First-principles data

Compound, Symmetry, Theory, Average volume per atom [A^3/atom]
RbLiZnS2, "I-4m2, no. 119", PET-OMAD-S+D3(BJ) (machine-learned potential), 20